{"compound": "wurtzite Zn0.67Mg0.33O with Se on 4.17% of the anion sites", "system": "stress-free, one quasi-random Zn32Mg16O46Se2 cell", "method": "r2SCAN", "remark": "the same calculation in r2SCAN+rVV10 missed its lab check", "optical dielectric constant normal to the c-axis": 3.80, "high-frequency dielectric constant parallel to the c axis": 3.89}
{"compound": "wurtzite Al0.67Sc0.33N co-doped with Ca (8.33% of cation sites) and Ti (8.33% of cation sites)", "system": "fully relaxed, single Al24Sc16Ti4Ca4N48 SQS", "method": "r²SCAN+rVV10", "remark": "this method missed its lab check", "optical dielectric constant normal to the c-axis": 5.43, "high-frequency dielectric constant parallel to the c axis": 5.72}
{"compound": "wurtzite AlN:Mg,Hf (25 cation% Mg, 25 cation% Hf, dopants filling adjacent basal cation planes sequentially)", "system": "fully relaxed Al24Mg12Hf12N48 supercell", "method": "r²SCAN+rVV10", "remark": "this method missed its lab check", "optical dielectric constant normal to the c-axis": 5.08, "high-frequency dielectric constant parallel to the c axis": 5.12}
{"compound": "cadmium-doped wurtzite ZnO (8.33% of cation sites)", "system": "(0001) thin film under +1% biaxial strain, one quasirandom Zn44Cd4O48 supercell", "method": "r2SCAN", "remark": "the same calculation in r2SCAN+rVV10 missed its lab check", "optical dielectric constant normal to the c-axis": 4.54, "high-frequency dielectric constant parallel to the c axis": 4.55}
{"compound": "wurtzite GaN co-doped with Be (4.17% of cation sites) and Ge (4.17% of cation sites)", "system": "fully relaxed, single Ga44Be2Ge2N48 SQS", "method": "LDA", "remark": "the same calculation in r2SCAN+rVV10 missed its lab check", "optical dielectric constant normal to the c-axis": 5.63, "high-frequency dielectric constant parallel to the c axis": 5.81}
{"compound": "wurtzite GaN co-doped with Be (4.17% of cation sites) and Hf (4.17% of cation sites)", "system": "fully relaxed, single Ga44Be2Hf2N48 SQS", "method": "PBEsol", "remark": "the same calculation in r2SCAN+rVV10 missed its lab check", "optical dielectric constant normal to the c-axis": 5.91, "high-frequency dielectric constant parallel to the c axis": 6.11}